ωB97M-V/SMD//B3LYP-D4 predicts that the aqueous cleavage of the Si-Si bond of Si(OH)3-SiH2CH3 (a cluster model of carbon-doped silicon) by HF (3 further explicit waters, etchant at 1 mol/L, associative path) (remark: this method missed its lab check) has a gas-phase electronic part of the Gibbs energy barrier at 25 °C of 84.2 kJ/mol, a continuum solvation part of the Gibbs energy barrier at 25 °C of -36.0 kJ/mol, a zero-point part of the Gibbs energy barrier at 25 °C of 4.2 kJ/mol, a thermal enthalpy part of the Gibbs energy barrier at 25 °C of -1.1 kJ/mol and an entropic (-TΔS) part of the Gibbs energy barrier at 25 °C of 51.1 kJ/mol.
ωB97M-V/SMD//B3LYP-D4 predicts that the aqueous cleavage of the Si-Si bond of Si(OH)3-SiH2PH2 (a cluster model of phosphorus-doped silicon) by HF (3 further explicit waters, etchant at 1 mol/L, associative path) (remark: this method missed its lab check) has a gas-phase electronic part of the Gibbs energy barrier at 25 °C of -0.2 kJ/mol, a continuum solvation part of the Gibbs energy barrier at 25 °C of 10.5 kJ/mol, a zero-point part of the Gibbs energy barrier at 25 °C of 10.6 kJ/mol, a thermal enthalpy part of the Gibbs energy barrier at 25 °C of -3.2 kJ/mol and an entropic (-TΔS) part of the Gibbs energy barrier at 25 °C of 58.4 kJ/mol.
ωB97M-V/SMD//B3LYP-D4 gives the Si–F bond-breaking reaction of Si(OH)₃-F with water in the aqueous phase (6 further explicit waters, in pure water, associative path) (remark: this method missed its lab check) a gas-phase electronic part of the Gibbs energy barrier at 25 °C of -16.7 kJ/mol, a continuum solvation part of the Gibbs energy barrier at 25 °C of 16.1 kJ/mol, a zero-point part of the Gibbs energy barrier at 25 °C of 14.1 kJ/mol, a thermal enthalpy part of the Gibbs energy barrier at 25 °C of -7.6 kJ/mol and an entropic (-TΔS) part of the Gibbs energy barrier at 25 °C of 62.0 kJ/mol.
ωB97M-V/SMD//B3LYP-D4 gives aqueous acid attack by H₃O⁺ on cluster-modeled SnO₂ (Sn(OH)₃-OSn(OH)₃) with hydrolytic Sn-O bond rupture (2 further explicit waters, etchant at 1 mol/L, hydrolysis) (remark: this method missed its lab check; rough, as its top isn't a saddle; the metal has fewer neighbors than in many solids, so may react far more easily than its film; the metal may hold too few waters; ωB97M-V's barriers on metals are below measured ones; forms with a further bridge, which can be much lower, were left out) a gas-phase electronic part of the Gibbs energy barrier at 25 °C of 61.6 kJ/mol, a continuum solvation part of the Gibbs energy barrier at 25 °C of -16.0 kJ/mol, a zero-point part of the Gibbs energy barrier at 25 °C of 0.4 kJ/mol, a thermal enthalpy part of the Gibbs energy barrier at 25 °C of -2.9 kJ/mol and an entropic (-TΔS) part of the Gibbs energy barrier at 25 °C of 5.7 kJ/mol.
ωB97M-V/SMD//B3LYP-D4 predicts that the attack by the O atom of aqueous NH₂OH on HfO₂ (modeled by the Hf(OH)₃-OHf(OH)₃ cluster) with rupture of the Hf–O bond (3 further explicit waters, etchant at 1 mol/L, a path on which the metal first binds the new group) (remark: this method missed its lab check; the metal has fewer neighbors than in many solids, so may react far more easily than its film; the metal may hold too few waters; ωB97M-V's barriers on metals are below measured ones; forms with a further bridge, which can be much lower, were left out) has a gas-phase electronic part of the Gibbs energy barrier at 25 °C of 95.6 kJ/mol, a continuum solvation part of the Gibbs energy barrier at 25 °C of -34.3 kJ/mol, a zero-point part of the Gibbs energy barrier at 25 °C of -3.3 kJ/mol, a thermal enthalpy part of the Gibbs energy barrier at 25 °C of -0.5 kJ/mol and an entropic (-TΔS) part of the Gibbs energy barrier at 25 °C of -1.0 kJ/mol.
ωB97M-V/SMD//B3LYP-D4 predicts that the aqueous cleavage of the Sn-O bond of Sn(CH3)(OH)2-OSn(OH)2CH3 (a cluster model of a tin-oxo resist) by F⁻ (3 further explicit waters, etchant at 1 mol/L, a path on which the metal first binds the new group) (remark: this method missed its lab check; the metal has fewer neighbors than in many solids, so may react far more easily than its film; the metal may hold too few waters; ωB97M-V's barriers on metals are below measured ones; forms with a further bridge, which can be much lower, were left out) has a gas-phase electronic part of the Gibbs energy barrier at 25 °C of 54.8 kJ/mol, a continuum solvation part of the Gibbs energy barrier at 25 °C of -16.9 kJ/mol, a zero-point part of the Gibbs energy barrier at 25 °C of -8.5 kJ/mol, a thermal enthalpy part of the Gibbs energy barrier at 25 °C of 1.4 kJ/mol and an entropic (-TΔS) part of the Gibbs energy barrier at 25 °C of -2.8 kJ/mol.
ωB97M-V/SMD//B3LYP-D4 predicts that the aqueous Ge(OH)₃-OGe(OH)₃ + OH⁻ reaction (Ge–O cleavage, GeO₂ cluster model) (6 further explicit waters, etchant at 1 mol/L, associative path) (remark: this method missed its lab check) has a gas-phase electronic part of the Gibbs energy barrier at 25 °C of 52.4 kJ/mol, a continuum solvation part of the Gibbs energy barrier at 25 °C of -16.6 kJ/mol, a zero-point part of the Gibbs energy barrier at 25 °C of -7.7 kJ/mol, a thermal enthalpy part of the Gibbs energy barrier at 25 °C of 1.9 kJ/mol and an entropic (-TΔS) part of the Gibbs energy barrier at 25 °C of -6.7 kJ/mol.
ωB97M-V/SMD//B3LYP-D4 gives the aqueous reaction in which the ClO⁻ anion oxidizes the germanium–silicon bond of the SiGe model cluster GeH(SiH₃)(OH)-SiH₃ (3 further explicit waters, etchant at 1 mol/L, multistep oxidation) (remark: this method missed its lab check; only the oxidant's O transfer was searched, and its Cl transfer may be much faster; ωB97M-V's barriers for Ge and SiGe are far above those from measured etch rates) a gas-phase electronic part of the Gibbs energy barrier at 25 °C of -98.3 kJ/mol, a continuum solvation part of the Gibbs energy barrier at 25 °C of 69.7 kJ/mol, a zero-point part of the Gibbs energy barrier at 25 °C of 12.6 kJ/mol, a thermal enthalpy part of the Gibbs energy barrier at 25 °C of -4.1 kJ/mol and an entropic (-TΔS) part of the Gibbs energy barrier at 25 °C of 65.0 kJ/mol.
ωB97M-V/SMD//B3LYP-D4 predicts that the aqueous cleavage of the Si-Si bond of SiH2-SiH2 in the ring SiH2(SiH2)5 (a cluster model of amorphous silicon) by HF (3 further explicit waters, etchant at 1 mol/L, associative path) (remark: this method missed its lab check) has a gas-phase electronic part of the Gibbs energy barrier at 25 °C of 97.0 kJ/mol, a continuum solvation part of the Gibbs energy barrier at 25 °C of -35.5 kJ/mol, a zero-point part of the Gibbs energy barrier at 25 °C of -7.7 kJ/mol, a thermal enthalpy part of the Gibbs energy barrier at 25 °C of 4.5 kJ/mol and an entropic (-TΔS) part of the Gibbs energy barrier at 25 °C of 41.6 kJ/mol.
ωB97M-V/SMD//B3LYP-D4 gives the attack of H₃PO₄(aq) that breaks the Si–N bond of Si(OH)₃-NHSi(NH₂)₃ (a cluster representing silicon nitride) (3 further explicit waters, etchant at 1 mol/L, associative path) (remark: this method missed its lab check; ωB97M-V's Si-N barriers are far below those from measured etch rates) a gas-phase electronic part of the Gibbs energy barrier at 25 °C of 46.6 kJ/mol, a continuum solvation part of the Gibbs energy barrier at 25 °C of 10.4 kJ/mol, a zero-point part of the Gibbs energy barrier at 25 °C of -3.6 kJ/mol, a thermal enthalpy part of the Gibbs energy barrier at 25 °C of 0.4 kJ/mol and an entropic (-TΔS) part of the Gibbs energy barrier at 25 °C of -2.7 kJ/mol.
ωB97M-V/SMD//B3LYP-D4 predicts that the aqueous cleavage of the Si-O bond of SiH(CH3)2-OSiH3 (a cluster model of a silylated oxide or low-k film) by water (helped by H3PO4) (3 further explicit waters, etchant at 1 mol/L, associative path) (remark: this method missed its lab check) has a gas-phase electronic part of the Gibbs energy barrier at 25 °C of 37.6 kJ/mol, a continuum solvation part of the Gibbs energy barrier at 25 °C of -0.6 kJ/mol, a zero-point part of the Gibbs energy barrier at 25 °C of 1.9 kJ/mol, a thermal enthalpy part of the Gibbs energy barrier at 25 °C of -0.2 kJ/mol and an entropic (-TΔS) part of the Gibbs energy barrier at 25 °C of 55.7 kJ/mol.
ωB97M-V/SMD//B3LYP-D4 gives the reaction [Al(OH)₃–NH₂]⁻(aq) + HF(aq) (Al–N cleavage, cluster model of AlN in alkali) (3 further explicit waters, etchant at 1 mol/L, a path on which the metal first binds the new group) (remark: this method missed its lab check; the metal has fewer neighbors than in many solids, so may react far more easily than its film; the metal may hold too few waters; ωB97M-V's barriers on metals are below measured ones) a gas-phase electronic part of the Gibbs energy barrier at 25 °C of -14.9 kJ/mol, a continuum solvation part of the Gibbs energy barrier at 25 °C of 38.3 kJ/mol, a zero-point part of the Gibbs energy barrier at 25 °C of -5.6 kJ/mol, a thermal enthalpy part of the Gibbs energy barrier at 25 °C of 2.3 kJ/mol and an entropic (-TΔS) part of the Gibbs energy barrier at 25 °C of -7.2 kJ/mol.
ωB97M-V/SMD//B3LYP-D4 gives the aqueous oxidation of the Si-Ge bond of Si(GeH3)(OH)2-GeH3 (a cluster model of SiGe) by H2SO5 (3 further explicit waters, etchant at 1 mol/L, its parts already together, multistep oxidation) (remark: this method missed its lab check; ωB97M-V's barriers for Ge and SiGe are far above those from measured etch rates) a gas-phase electronic part of the Gibbs energy barrier at 25 °C of -2.4 kJ/mol, a continuum solvation part of the Gibbs energy barrier at 25 °C of 32.3 kJ/mol, a zero-point part of the Gibbs energy barrier at 25 °C of -3.8 kJ/mol, a thermal enthalpy part of the Gibbs energy barrier at 25 °C of 1.0 kJ/mol and an entropic (-TΔS) part of the Gibbs energy barrier at 25 °C of 51.7 kJ/mol.
ωB97M-V/SMD//B3LYP-D4 gives the aqueous cleavage of the Sc-O bond of Sc(OH)F(H2O)-OSc(OH)2(H2O) (a cluster model of Sc2O3) by water (3 further explicit waters, in pure water, hydrolysis) (remark: this method missed its lab check; the metal has fewer neighbors than in many solids, so may react far more easily than its film; the metal may hold too few waters; ωB97M-V's barriers on metals are below measured ones; forms with a further bridge, which can be much lower, were left out) a gas-phase electronic part of the Gibbs energy barrier at 25 °C of 40.7 kJ/mol, a continuum solvation part of the Gibbs energy barrier at 25 °C of 0.4 kJ/mol, a zero-point part of the Gibbs energy barrier at 25 °C of -1.3 kJ/mol, a thermal enthalpy part of the Gibbs energy barrier at 25 °C of -4.6 kJ/mol and an entropic (-TΔS) part of the Gibbs energy barrier at 25 °C of 8.6 kJ/mol.